Calculated properties

* Pnma SrZnO₂(001)/P6₃/mmc MoSe₂(0001): r2SCAN+rVV10 work of separation 0.55 J/m², shortest distance across 2.99 Å, interface dipole -0.26 eV
* crystalline MoNbC₂–amorphous HfO₂ interface: r2SCAN with HSE06 band edges (remark: a learned potential made the glass; doubtful) hole barrier 3.647 eV
* PtTe₂/GaN(101̄0) Schottky junction: r2SCAN with HSE06 band edges (remark: this method failed its lab check) electron barrier 1.41 eV, hole barrier 1.74 eV
* Pm3̄m ScPd₃(111) contact to R3̄m Cs₂O(0001): r2SCAN+rVV10 with HSE06 band edges (remark: this method failed a lab check: a barrier's change between two metals on one substrate) electron barrier 1.66 eV, hole barrier 0.60 eV
* P6₃/mcm Sc₅Si₃(101̄0)/P6/mmm LaZn₅(101̄0): r2SCAN+rVV10 work of separation 2.59 J/m², shortest distance across 2.37 Å, contact potential -1.11 eV
* junction between PbZrO₃ and SrZrO₃, strained to SrZrO₃ (001): a dielectric-dependent hybrid + spin-orbit coupling (remark: this method failed a lab check: barrier for electrons) electron barrier from the first layer into the second 1.035 eV
* W on ZnTe(110): r2SCAN meta-GGA interface energy 2.29 J/m²
* YGa₂/AlGaSb₂(110) Schottky junction: r2SCAN with HSE06 band edges (remark: this method failed its lab check) electron barrier 0.47 eV, hole barrier 0.37 eV
* I4̄2d AgInS₂(110) grown on Pnma GeS(100): r2SCAN+rVV10 with HSE06 band edges valence offset (film less substrate) -0.59 eV, conduction offset (film less substrate) -0.82 eV
* Fm3̄m YN(100) grown on R3̄m CdCN₂(011̄2): r2SCAN+rVV10 with HSE06 band edges valence offset (film less substrate) 0.90 eV, conduction offset (film less substrate) -1.64 eV
* Pd(111) on a LiCl(110) substrate: r2SCAN+rVV10 (remark: this method failed a lab check: a work of adhesion's change between two substrates) work of separation 0.75 J/m², work of adhesion (at most twice the metal's surface energy) 0.75 J/m², contact angle 127 degrees
* Cmcm Ta₃N₅(110)/P6₃mc GaN(112̄0): r2SCAN+rVV10 work of separation 1.66 J/m², shortest distance across 1.93 Å, interface dipole -0.50 eV